Simulation summary

| Crystal | Space group | System | Theory | Remark | Result |
|---|---|---|---|---|---|
| AlZrSc3Si2Te | Cmcm, no. 63 | - | r²SCAN+rVV10 | - | atomic volume 20.3 A^3/atom |
| gamma′-V2O5 | Pnma | - | r²SCAN+U | - | magnetization M 0.00 μB per atom |
| Al9Zn5 | R-3m, no. 166 | (0001) surface plane | the study of adsorption in HSE06+D4 (starting from r²SCAN's structures) | - | adsorption energy ΔE_Cl calculated with HSE06+D4 -0.95 eV |
| ordered CdTe0.8S0.2 | R3m, no. 160 | - | r²SCAN+rVV10 | - | density 5.62 g/cc; energy relative to competing phases 31 meV atom⁻¹; E_coh 2.50 eV per atom |
| Y4ON | P2_1/m, no. 11 | - | revTPSS | - | E_f -1.60 eV per atom |
| ZnTeO4 | P2/c | - | r2SCAN | - | calculated minimum vertical gap between the valence and conduction bands 1.86 eV |
| Ag12Cd5HfSn5TcTe12Se12 | C2 | - | r²SCAN+rVV10 | - | largest atom-resolved magnetic moment 3.15 μB; saturation magnetisation μ_0M_s 0.00 T; energy gain of the FM state over the most stable alternative spin configuration -12 meV per magnetic atom |
| SnICl | Pca2_1, no. 29 | (010) surface plane | r²SCAN+rVV10 | - | ionisation energy 6.62 eV |
| Al5MnAg8K2F28 | P4/m, no. 83 | - | r²SCAN+rVV10 | - | E_f -2.77 eV per atom |
| In2Pd5Ge | Pbam, no. 55 | - | r2SCAN | - | shear modulus of elasticity 41 GPa; E-modulus 111 GPa |
| HfMo6S14Br6Cl6 | R-3m | - | r²SCAN+D4 | - | shear modulus of elasticity 9 GPa; E-modulus 24 GPa |
| Co2Mg7O9 | Fm-3m, no. 225 | - | HSE06 | - | E_f -2.50 eV per atom |
| Hf3SnO2(AsO4)4 | C2/m | - | r2SCAN | - | magnetization M 0.00 μB per atom |
| Ca2Nb3Ge4 | P41212 | - | r2SCAN | - | E_f -0.57 eV per atom |
| CsVO2(SO4) | Pbcm | - | r2SCAN | - | magnetization M 0.00 μB per atom |
| ordered Hf1.5Ti0.5Po | Pmma, no. 51 | (001) surface plane | r²SCAN+D4 | - | surface energy γ 0.16 J/m2 |
| NaAl3 | P63/mmc | (0001) surface | r2SCAN | - | work function Φ 3.25 eV |
| RbSnTe2 | I-42m | - | r²SCAN+rVV10 | - | atomic volume 37.3 A^3/atom |
| Ru2TiSi | Fm-3m | - | r²SCAN+rVV10 | - | shear modulus of elasticity 153 GPa; E-modulus 387 GPa |
| Al2Be3N4 | P6_3/mmc, no. 194 | F(N) center | r²SCAN, against HSE06's band edges | - | donor CTL below the CB minimum 1.73 eV; depth of the deepest F level 1.73 eV |
| ZnIrMg2 | Fm-3m, no. 225 | - | r²SCAN+rVV10 | - | bulk modulus B 110 GPa |
| ThMg2O4 | P4/nmm, no. 129 | - | r²SCAN+U | - | calculated VBM–CBM gap 4.81 eV |
| Pa3BrO8 | C2/m, no. 12 | (001) surface plane | r²SCAN+rVV10 | may be polar | surface energy γ 1.10 J/m2 |
| W3Al2Li2TeO16 | P2, no. 3 | - | r2SCAN | - | E_f -2.35 eV per atom |